Simulation summary

Formula  Symmetry  System  Functional  IP [eV]
InAlSb2 (11-20)  R3m  thickness t = 11.1 Å  DFT (LDA)  4.90